hydroxylated ($\bar{1}$11) surface of monoclinic HfO$_2$ with 2.3 terminal and 2.3 bridging OH groups per nm², surface Hf atom (bonded to 7 O; 2.2 Å below the surface's top heavy atom; one of 3 alike) | r²SCAN on r²SCAN+rVV10 geometries | Bader atomic charge q(Hf) in the electronic ground state: 2.65 e | Bader atomic charge q(Hf) in the core-hole final state, hole charge counted: 2.79 e